First-principles data

According to r²SCAN+rVV10, an unsupported 4-cation-layer (011) slab cleaved from ferroelectric o-Hf0.5Zr0.5O2 (Pca21) (polar axis c, Hf and Zr in alternate planes, with 3 H2O taken up on each face and 1 × (H⁺ taken off on the positive face and H⁺ added on the negative face) per 37 Å² cell) (remark: not checked against measurements; sensitive to the arrangement of H) has a vacuum level offset ΔE_vac (positive polar face minus negative polar face) of 0.84 eV and an IE shift vs. bare film (from bulk Ev, avg. of both faces) of -0.06 eV. According to HSE06 on r²SCAN+rVV10 geometries, an unsupported 8-cation-layer (011) slab cleaved from ferroelectric o-ZrO2 (Pca21) (polar axis c, with 3 × (O replaced by NH) on each face per 38 Å² cell) (remark: not checked against measurements; it may have no barrier to the lower form; sensitive to the arrangement of H; only metastable) has a vacuum level offset ΔE_vac (positive polar face minus negative polar face) of -1.11 eV.